Simulation summary

MoW2S6, ultrathin sheet
functional: SCAN
ionization energy: 6.06 eV

Fe2UGe2 (space group I4/mmm, #139), +2% uniaxial strain along [001]
functional: GGA-PBEsol
mean transverse strain: -0.578 %